## rubidium neodymium beryllium fluoride (RbNdBeF$_{6}$) (P2$_{1}$/m)
DFT (r2SCAN) results
NN Be–F separation: 1.54 angstrom
NN Nd–F separation: 2.35 angstrom
NN Rb–F separation: 2.86 angstrom

## intermetallic Zn$_{3}$In$_{5}$ (Cmmm)
DFT (r2SCAN) results
NN Zn–In separation: 2.92 angstrom
first-neighbor distance r(In–In): 3.06 angstrom

## BiMg$_{4}$NSb (Cmcm)
DFT (r2SCAN) results
NN Mg–N separation: 2.13 angstrom
NN Mg–Bi separation: 2.96 angstrom
NN Mg–Sb separation: 2.98 angstrom

## intermetallic Gd$_{2}$RhAu (Amm2)
DFT (r2SCAN) results
NN Gd–Rh separation: 2.81 angstrom
NN Rh–Au separation: 2.90 angstrom